Simulation summary

crystal & symmetry & system & theory & remark & result & experiment \\
\hline
L12 YPt$_3$ & - & - & SCAN & - & electronic DOS in a window of about ±0.2 eV centered on the Fermi energy 0.658 states/eV per atom; average Fermi velocity 4.384 10⁵ m/s & - \\
Ti$_2$Rh$_2$ZnGa & #12 & - & MS2 & - & electronic DOS in a window of about ±0.2 eV centered on the Fermi energy 0.568 states/eV per atom & - \\
IrCo$_8$ & #139 & - & LDA & - & electronic DOS in a window of about ±0.2 eV centered on the Fermi energy 1.525 states/eV per atom; spin polarization ratio near the Fermi energy -24.60 %; maximum atom-resolved spin moment 1.512 μ_B & - \\
Mg$_4$IrPtAl$_2$ & #187 & - & r2SCAN & - & electronic DOS in a window of about ±0.2 eV centered on the Fermi energy 0.422 states/eV per atom & - \\
NbRh & Cmmm & - & LDA & - & electronic DOS in a window of about ±0.2 eV centered on the Fermi energy 0.928 states/eV per atom; average Fermi velocity 3.882 10⁵ m/s & - \\
Nb$_3$Ga$_2$ & #127 & - & r2SCAN & - & electronic DOS in a window of about ±0.2 eV centered on the Fermi energy 0.386 states/eV per atom & - \\
Sc$_4$SbTe$_4$ & #12 & - & HSE06 & - & electronic DOS in a window of about ±0.2 eV centered on the Fermi energy 0.256 states/eV per atom & - \\
Hf6CoSe2 & P-62m & +1.6% uniaxial strain along [1-100] & r2SCAN+rVV10 & - & electronic DOS in a window of about ±0.2 eV centered on the Fermi energy 0.477 states/eV per atom; E$_{strain}$ 2.352 meV/atom; uniaxial stress (tension positive) 2.669 GPa & - \\
MnFe & #221 & - & MGGAC & - & electronic DOS in a window of about ±0.2 eV centered on the Fermi energy 0.772 states/eV per atom; average Fermi velocity 3.829 10⁵ m/s; spin polarization ratio near the Fermi energy 87.49 %; maximum atom-resolved spin moment 3.094 μ_B & - \\
CaAu$_5$ & #191 & - & SCAN+rVV10 & doubtful & electronic DOS in a window of about ±0.2 eV centered on the Fermi energy 0.311 states/eV per atom & - \\
Y$_2$Ir$_6$B & #225 & +2% equibiaxial strain in (001) & mTASK & - & electronic DOS in a window of about ±0.2 eV centered on the Fermi energy 0.413 states/eV per atom & - \\
TiRh$_6$Au$_2$ & #71 & - & SOGGA & - & electronic DOS in a window of about ±0.2 eV centered on the Fermi energy 1.115 states/eV per atom & - \\
Sc$_4$CuSeS$_2$ & #10 & constrained to the Y$_4$CuSeS$_2$ lattice & TM & - & electronic DOS in a window of about ±0.2 eV centered on the Fermi energy 0.708 states/eV per atom & - \\
SrLaZn$_2$Si$_2$ & #164 & - & BLYP & - & electronic DOS in a window of about ±0.2 eV centered on the Fermi energy 0.406 states/eV per atom & - \\
TaZnAl$_2$ & #139 & - & MS2 & - & electronic DOS in a window of about ±0.2 eV centered on the Fermi energy 0.393 states/eV per atom; average Fermi velocity 4.907 10⁵ m/s & - \\
Ti$_4$O$_5$ & #87 & - & PBEsol & - & electronic DOS in a window of about ±0.2 eV centered on the Fermi energy 0.431 states/eV per atom & - \\
φ-AgIn$_2$ & - & -1.5% [001] uniaxial strain & r2SCAN & - & electronic DOS in a window of about ±0.2 eV centered on the Fermi energy 0.386 states/eV per atom & - \\
In$_4$AlN$_3$As$_2$ & #8 & - & HSE06 & - & electronic DOS in a window of about ±0.2 eV centered on the Fermi energy 0.048 states/eV per atom & - \\
Sc2Zr3Co2 & C2/m & at 4.5 GPa & N12 & - & electronic DOS in a window of about ±0.2 eV centered on the Fermi energy 1.178 states/eV per atom & - \\
Pd$_2$CuIn & #123 & -2% equibiaxial strain in (110) & HSE06 & - & electronic DOS in a window of about ±0.2 eV centered on the Fermi energy 0.167 states/eV per atom; average Fermi velocity 7.043 10⁵ m/s & - \\
NbPt$_3$ & #59 & +1% equibiaxial strain in (100) & PBEsol & - & electronic DOS in a window of about ±0.2 eV centered on the Fermi energy 0.604 states/eV per atom; E$_{strain}$ 4.527 meV/atom; mean in-plane stress (negative in compression) 4.714 GPa & - \\
Sn$_2$MnReO$_6$ & #225 & constrained to the Pb$_2$MnReO$_6$ lattice & r2SCAN-L & - & electronic DOS in a window of about ±0.2 eV centered on the Fermi energy 0.729 states/eV per atom; spin polarization ratio near the Fermi energy 50.20 %; maximum atom-resolved spin moment 3.622 μ_B & - \\
V$_2$MoTe$_6$ & #12 & - & HSE06+D3(BJ) & doubtful & electronic DOS in a window of about ±0.2 eV centered on the Fermi energy 0.231 states/eV per atom & - \\
CoPt & Pnma & - & r2SCAN+SOC & - & electronic DOS in a window of about ±0.2 eV centered on the Fermi energy 0.671 states/eV per atom; maximum atom-resolved spin moment 2.125 μ_B; largest magnitude of the atomic orbital moment μ$_L$ 0.074 μ_B & CoPt (CuAuI type, P4/mmm): ordered moment = 1.6 μB (for Co, atomically ordered) \\
PbBiTe3 & P21/m & on the lattice of GeBiTe3 & HSE06 & - & electronic DOS in a window of about ±0.2 eV centered on the Fermi energy 0.372 states/eV per atom & - \\
EuPt$_4$Ag & #216 & - & HISS & not the ground state; doubtful & electronic DOS in a window of about ±0.2 eV centered on the Fermi energy 0.451 states/eV per atom & - \\
MgNi$_8$ & #139 & - & PBEsol+SOC & - & electronic DOS in a window of about ±0.2 eV centered on the Fermi energy 1.580 states/eV per atom; maximum atom-resolved spin moment 0.491 μ_B; largest magnitude of the atomic orbital moment μ$_L$ 0.040 μ_B & - \\
Co$_2$AlSi$_2$ & #164 & -2% equibiaxial strain in (0001) & WC & - & electronic DOS in a window of about ±0.2 eV centered on the Fermi energy 0.270 states/eV per atom & - \\
Sr$_4$Al$_5$La & #123 & - & PBEsol & - & electronic DOS in a window of about ±0.2 eV centered on the Fermi energy 0.610 states/eV per atom; G$_{VRH}$ 23.06 GPa; VRH-averaged elastic modulus E 56.98 GPa; c$_{11}$ 48.73 GPa; c$_{12}$ 28.37 GPa; c$_{13}$ 30.04 GPa & - \\
B2 PdAl & #221 & -0.8% equibiaxial strain in (001) & optB88-vdW & - & electronic DOS in a window of about ±0.2 eV centered on the Fermi energy 0.321 states/eV per atom; average Fermi velocity 10.48 10⁵ m/s & - \\
Ti$_3$Zr$_3$VBi$_2$ & #189 & constrained to the Hf$_3$Zr$_3$VBi$_2$ lattice & AM05 & - & electronic DOS in a window of about ±0.2 eV centered on the Fermi energy 1.064 states/eV per atom & - \\
Sr$_6$Al$_2$O & #225 & constrained to the Sr$_6$In$_2$O lattice & PBEsol & - & electronic DOS in a window of about ±0.2 eV centered on the Fermi energy 1.246 states/eV per atom & - \\